Ti7Mn2 (C2/m) (+1.6% biaxial strain in the (001) plane) was studied in DFT-r2SCAN, where its lattice parameter a equals 10.24 angstrom, its b equals 3.089 angstrom, its cell length c equals 9.497 angstrom, its density ρ equals 5.211 g cm⁻³, its avg. NN distance rNN equals 2.547 angstrom and its minimum first-shell distance around Ti equals 2.505 angstrom.
Within DFT-HSE06, spinel zinc gallate (Fd-3m) (+1.6% uniaxial strain along [001]) is found to have a computed E_gap of 4.29 eV.
Sr3Ge2O7 (I4/mmm) was studied in DFT-PBEsol, where its volume equals 12.1 Å³ per atom.
Nb5In3 (Cmmm) was studied in DFT-HSE06, where its ΔHf equals -0.07 eV per atom.